Simulation summary

ordered Hf0.5Ti0.5N [R-3m, rhombohedral]
functional: r²SCAN+DMFT at 600 K with no U on the anions
DMFT optical spectral weight below 0.5 eV relative to band theory: 99 %
DMFT luminous transmittance of a 10 nm thick film: 60 %
solar absorptivity of the planar metal surface from dynamical mean-field theory: 23 %
optical absorption coefficient α at λ = 633 nm (DMFT): 64.8 per μm
reflectance at a wavelength of 633 nm from dynamical mean-field theory: 81 %
theoretical paramagnetic-state gap in the dynamical mean-field theory calculation of optical properties: 0.0 eV

Ga2Ti7O6 [C2/m, monoclinic]
functional: r²SCAN+DMFT at 600 K with no U on the anions
DMFT optical spectral weight below 0.5 eV relative to band theory: 105 %
daylight transmittance of a 10 nm film of the metal from dynamical mean-field theory: 38 %
solar-weighted absorptance of a smooth, flat surface from dynamical mean-field theory: 49.5 %
optical absorption coefficient α at λ = 5000 nm (DMFT): 16.1 per μm
reflectance at a wavelength of 5000 nm from dynamical mean-field theory: 73 %
theoretical paramagnetic-state gap in the dynamical mean-field theory calculation of optical properties: 0.0 eV

ordered Hf0.25Ti0.75N [Cmmm, orthorhombic]
functional: r²SCAN+DMFT at 600 K with no U on the anions
DMFT optical spectral weight below 0.5 eV relative to band theory: 92 %
daylight transmittance of a 10 nm film of the metal from dynamical mean-field theory: 69 %
solar-weighted absorptance of a smooth, flat surface from dynamical mean-field theory: 25.4 %
optical absorption coefficient α at λ = 5000 nm (DMFT): 71.3 per μm
reflectance at a wavelength of 5000 nm from dynamical mean-field theory: 97 %
theoretical paramagnetic-state gap in the dynamical mean-field theory calculation of optical properties: 0.0 eV

Ti6ON5 [C2/m]
functional: r²SCAN+DMFT at 600 K with no U on the anions
DMFT optical spectral weight below 0.5 eV relative to band theory: 93 %
daylight transmittance of a 10 nm film of the metal from dynamical mean-field theory: 55 %
solar-weighted absorptance of a smooth, flat surface from dynamical mean-field theory: 27.2 %
optical absorption coefficient α at λ = 5000 nm (DMFT): 49.3 per μm
reflectance at a wavelength of 5000 nm from dynamical mean-field theory: 93 %
theoretical paramagnetic-state gap in the dynamical mean-field theory calculation of optical properties: 0.0 eV